Calculated properties

reaction Ir(MeCp)(cod)(g) + 14 NH3(g) → Ir(s) + 14 HCN(g) + 47/2 H2(g), cod: 1,5-cyclooctadiene
functional: CCSD(T) with measured sublimation enthalpies
reaction enthalpy at 298 K: 24.10 eV

reaction MoO2(acac)2(g) + CH3CH(CH3)OH(g) → Mo(s) + CH3C(CH3)O(g) + 4 CH3CHO(g) + 2 CO(g), acac: acetylacetonate
functional: CCSD(T) with measured sublimation enthalpies
reaction enthalpy at 298 K: 3.94 eV

reaction RuH2(PF3)4(g) + O3(g) → Ru(s) + 4 PF3(g) + O2(g) + H2O(g)
functional: ωB97M(2) with measured sublimation enthalpies
remark: the same calculation in ωB97M-V missed its lab check
reaction enthalpy at 298 K: -1.75 eV

the reaction Rh(EtCp)(chd)(g) + 13/2 N2H4(g) → Rh(s) + 13 HCN(g) + 15 H2(g), chd: 1,3-cyclohexadiene
functional: ωB97M-V with measured sublimation enthalpies
remark: this method missed its lab check
reaction enthalpy at 298 K: 10.86 eV